compound  case  functional  remark  log10 of the net turnover frequency in s⁻¹ at 150 °C, neglecting competing reactions  log10 of the net turnover frequency in s⁻¹ at 250 °C, neglecting competing reactions  log10 of the net turnover frequency in s⁻¹ at 350 °C, neglecting competing reactions
a-HfO₂ with an OH site density of 6.7 sites/nm²  reaction O-H* + HfCpCl3 → O-HfCl3* + CpH (HfCpCl3 = trichloro(cyclopentadienyl)hafnium) at a full inhibitor layer of aniline (bound by aniline + OH* → C6H6N* + H2O; 4.2 per nm²), less one molecule per cell,, surface cell area 1.19 nm², p = 10 Pa  transition-state theory on ωB97M-V//r2SCAN+rVV10  not checked against measurements; one patch of a glass that a learned potential made; with estimated vibrations  -8.3  -7.1  -6.3